First-principles data

According to ωB97M-V/SMD//B3LYP-D4, the intermediate in the aqueous cleavage of the Si-O bond of Si(OH)3-OSi(OH)3 (a cluster model of SiO2) by OH⁻ with N(CH3)4⁺ (3 further explicit waters, etchant at 1 mol/L, its parts already together, associative path; at this point: adduct) has a Wiberg bond order (WBO) of the silicon–oxygen bond to the leaving group of 0.63, a net atomic charge of the silicon centre from intrinsic atomic orbitals of 1.86 e and an IAO charge q(O) of the leaving atom of -1.03 e.
According to r²SCAN-D4//ωB97X-D3(BJ), the gas-phase DI channel e⁻ + PtOBr → 2e⁻ + PtO⁺ + Br (remark: not checked against measurements; a ground state's spin is unsure) has a thermochemical reaction threshold ΔE(0 K) of 13.10 eV.
According to r2SCAN, gold at the silicon position (Au(Si)) in 3C-silicon carbide (remark: this charge state isn't settled) has a shortest Au–C bond length, q = +2 of 2.09 angstrom and an off-centre displacement of the Au atom at charge +2 of 0.01 angstrom.
According to HSE06 on r²SCAN+rVV10 geometries, an unsupported (110) nanosheet comprising 6 cationic layers of t-HfO2 (P42/nmc) (indexed on a 3.6 × 3.6 × 5.2 Å cell, with 1 H2O taken up on each face per 26 Å² cell) (remark: not checked against measurements; it may have no barrier to the lower form; sensitive to the arrangement of H; only metastable; the k-mesh can miss a band edge) has an IE (higher-E_vac face) of 7.61 eV, an IE (lower-E_vac face) of 7.57 eV, an electron affinity χ on the side with the higher vacuum level of 1.90 eV, an electron affinity Eea of the termination with the lower vacuum energy of 1.86 eV and a calculated bandgap (counting any surface states) of 5.7 eV.
At the HSE06 level, O_ad on free-standing ML WSi2N4 (remark: such sites, shapes and spins missed their lab check) shows a total spin moment, charge state -2 of 0.0 μB, a nearest-neighbor O–Si distance in charge state -2 of 1.53 angstrom, an O atom height h relative to the outer atomic plane of the sheet at charge -2 of 2.35 angstrom and an O Bader charge, charge state -2 of -1.61 e.
According to PBE0-D4//rev-vdW-DF2, the phase change Nb4Cl16F4 (solid) → Nb4Cl16F4 (gas) (molecular crystal, space group P-1, 1 formula unit per primitive cell) (remark: the same calculation in rev-vdW-DF2 missed its lab check on differences between like compounds) has an energy of sublimation in the static-lattice approximation of 142.4 kJ/mol, a heat of sublimation at 298 K of 137.6 kJ/mol and a change in D4 dispersion energy on sublimation (static, gas minus crystal) of 168.7 kJ/mol.
According to r2SCAN, an O atom (bonded to 3 In and 1 Zn; 2.44 Å from the defect) at interstitial H (charge -1; as a hydroxyl; nearest metals In at 2.3 Å, Zn at 2.4 Å, In at 2.5 Å, Zn at 2.5 Å and In at 2.7 Å) in amorphous 4:1:1 indium-gallium-zinc oxide (remark: not checked against measurements; a learned potential made the glass; it may ionize in a larger cell; metals trap two of the electrons, and in HSE06 such forms are almost never as stable as charge +1; without the cell's charged background, about 0.2 eV higher per unit of positive charge; with the core hole its sign may differ) has an initial-state contribution to the O 1s binding energy shift from the average over O atoms in the defect-free film of 0.20 eV and an O 1s binding energy shift in the initial-state approximation, relative to the same atom without the defect of 0.14 eV.
According to r²SCAN on r²SCAN+rVV10 geometries, a C atom (bonded to H, C and S, and to Ru of the surface; one of 2 alike) of intact adsorbed thiophene on bare Ru(0001) (coverage 0.99 per nm²) (remark: at best metastable, as a reacted form is lower) has a ground-state partial charge on C from Bader analysis of -0.27 e, a Bader charge on C in the core-hole state, including the charge of the hole of -1.15 e and a screening electrons gained by the adsorbate with the core hole (Bader count, which overstates charge transfer) of 0.87.
According to r²SCAN+rVV10, the band of the antisymmetric deformation of SiH3 bonded to Si (2 modes per cell) at the reacting site after the step Si2H6(g) → Si2H5* + H* (at two bonded surface atoms (bare Ge and bare Ge)) on Si(110) surface with all other sites capped by H (1.3 nm² cell) (remark: the product may have lower forms) has a mean harmonic wavenumber weighted by IR intensity of 944 1/cm and a harmonic frequency with H replaced by D of 677 1/cm.
According to DD-r²SCAN, a pair made of a vacancy on the gallium sublattice and boron at the gallium position (V(Ga)–B(Ga)) in alpha-gallium(III) nitride (net spin 3 μB at charge 0 and 2 μB at charge -1, in a metastable form at charge -1) (remark: the spin is unsure) has a ΔQ in the one-dimensional configuration coordinate diagram (0/-1) of 1.72 amu^½ Å and a largest atom displacement on changing charge state, 0/-1 of 0.12 angstrom.
At the transition-state theory on rev-vdW-DF2//r²SCAN+rVV10 level, the reaction [C2H3O2]* + Zr(NMe2)4 → NMe2* + [C2H3O2]Zr(NMe2)3* (Zr(NMe2)4 = tetrakis(dimethylamido)zirconium) at a full inhibitor layer of acetic acid (bound by AcOH → C2H3O2* + ½ H2; 6.7 per nm²), less one molecule per cell, on clean copper (111) surface (1.48 nm² cell, gas at 10 Pa) (remark: not checked against measurements; from a constrained structure, not a true saddle; the product can fall back, so it assumes a further step that takes 1 s; the top may be a constrained point on the way into the layer; with estimated vibrations) shows a log10 of the net turnover frequency in s⁻¹ at 150 °C, neglecting competing reactions of -9.2, a log10 of the net turnover frequency in s⁻¹ at 250 °C, neglecting competing reactions of -10.8 and a log10 of the net turnover frequency in s⁻¹ at 350 °C, neglecting competing reactions of -11.8.
According to ωB97M-V/SMD//B3LYP-D4, the aqueous reaction H2O2 + H14Si9 (SMILES [SiH2]1[SiH]2[SiH2][SiH]3[SiH2][SiH]1[SiH2][SiH]3[SiH2]2) → H2O + H14OSi9 (SMILES O1[SiH2][SiH]2[SiH2][SiH]3[SiH2][SiH]1[SiH]([SiH2]2)[SiH2]3) (undissociated molecules at 1 mol/L in pure water, no explicit solvent) (remark: checked against only a few measurements) has a ΔG of reaction (25 °C) of -472.0 kJ/mol and a reaction energy (electronic, no ZPE or thermal corrections) of -488.5 kJ/mol.
At the r²SCAN+rVV10 level, the reaction N-H* + MoOF4 → N-MoF4(OH)* on a-Si3N4 slab terminated by NH2 (4.3 nm⁻²) and NH (4.3 nm⁻²) (1.16 nm² cell) (remark: its edge-sharing tetrahedra may be unusually reactive; one patch of a glass that a learned potential made; the slab has a lower form) shows a length of the new H-O bond in the product of 0.97 angstrom and a length of the new Mo-N bond in the product of 1.91 angstrom.
According to PBEsol ΔSCF on r²SCAN+rVV10 geometries, an O atom (bonded to C and Si, and to Ga of the surface) of intact adsorbed Si(OEt)4 on bare a-InGaZnO4 (coverage 0.86 per nm²) (remark: not checked against measurements; one small patch, and a learned potential made the glass; at best metastable, as a reacted form is lower) has an O 1s binding energy minus that of O attached to C and Si in gas-phase Si(OC2H5)4 of -0.03 eV.
At the ωB97X-D3(BJ) level, the gas-phase formation of BCl2NHN(CH3)2 and HCl from BCl3 and (CH3)2NNH2 by protonolysis shows a ΔS_rxn at 298 K and 1 bar of -20.9 J/(mol K) and a ΔZPE of reaction of -9.3 kJ/mol.
According to r²SCAN+rVV10, (cyclopentadienyl)tris(dimethylamido)hafnium adsorbed on a full inhibitor layer of (dimethylamino)trimethylsilane (bound by SiMe3(NMe2) → SiC5H14N* + ½ H2; 2.0 per nm²) on clean tungsten (110) surface (1.48 nm² cell) has a smallest separation between an C atom of the molecule and an H atom of an inhibitor of 2.58 angstrom, a Δz of the precursor's Hf from the undisturbed layer's top heavy atom, positive above it of 2.7 angstrom and a net charge of the adsorbed molecule by Bader charge analysis of 0.00 e.
At the rev-vdW-DF2 level, the reaction CHOH* → HCO* + H* on Al/Sc-terminated Al3Sc(111) (remark: this method missed its lab check) shows an activation barrier relative to the adsorbed reactant of 0.67 eV.
According to RPBE at r²SCAN's lattice, a pair made of interstitial hydrogen and titanium at the hafnium position (H(i)–Ti(Hf)) in zircon-type hafnium orthosilicate (charge +1, C1 symmetry, local vibrational mode: the highest of 4, mainly a stretch of O-H) has a harmonic frequency of 3239 1/cm.
At the DD-PBE0 on HSE06 geometries level, a pair made of phosphorus at the silicon position and fluorine at the oxygen position (P(Si)–F(O)) in quartz (silicon dioxide) (P3221, trigonal) (charge +1, spin 1/2, about C1 symmetry, nucleus: O with 1 P at 1.54 Å and 1 Si at 1.69 Å, 1.54 Å from the atom with the most spin) (remark: this charge is never the stable one) shows an isotropic ¹⁷O HFCC of -45.6 MHz, an axial component of the ¹⁷O hyperfine tensor, (A∥ − A_iso)/2 of -20.0 MHz, an electric quadrupole interaction constant eQV_zz/h of O-17 of -6.95 MHz and an atomic spin population (Voronoi partitioning) of 0.105 electrons.
At the r²SCAN-D4//ωB97X-D3(BJ) level, the gas-phase dissociation AlCpH2 → AlH2 + Cp (remark: not checked against measurements) shows a dissociation energy at 0 K of 3.25 eV.
At the r²SCAN+rVV10 level, monoclinic Hf0.5Zr0.5O2 (P21/c) alloyed with Ce at 6.25% of the metal sites (stress-free, one quasi-random Hf15Zr15Ce2O64 cell) shows a smallest of the three pseudocubic lattice parameters of 5.138 angstrom, a median of the three pseudocubic lattice parameters of 5.230 angstrom and a longest pseudocubic lattice parameter of 5.299 angstrom.
According to HSE06, N on O's site next to a vacancy of Ga in β-Ga2O3 (C2/m) (charge +3, spin 1/2, on the Ga site with 4 O at a mean 1.84 Å and the O site with 3 Ga at a mean 1.91 Å, about Cs symmetry, nucleus: O with 3 Ga at 1.86 to 1.92 Å, 3.89 Å from the atom with the most spin) has an isotropic ¹⁷O HFCC of -7.84 MHz, an axial component of the ¹⁷O hyperfine tensor, (A∥ − A_iso)/2 of -1.47 MHz, an electric quadrupole interaction constant eQV_zz/h of O-17 of 6.08 MHz, an EFG asymmetry parameter η of 0.25, an atomic spin population (Voronoi partitioning) of 0.008 electrons and a l = 0 projected spin population in the atom's PAW sphere of 0.001 electrons.
At the scalar-relativistic PBE0 level, the tin–lead neutral-atom pair in isolation (lowest electronic state found, spin-unrestricted) (remark: unlike r2SCAN's) shows a N↑ − N↓ at 0.5 Å separation of 2.
At the r²SCAN+rVV10 level, an unsupported 4-cation-layer Hf0.5Zr0.5O2 (100) slab cleaved from the antipolar Pbca phase (indexed on a 10.0 × 5.2 × 5.1 Å cell, Hf and Zr in alternate planes, bare) (remark: not checked against measurements) shows a mean effective coordination number CN_eff for cation plane 1 from the top surface and its counterpart from the bottom surface of 5.4 and a mean effective coordination number CN_eff for cation plane 2 from the top surface and its counterpart from the bottom surface of 6.8.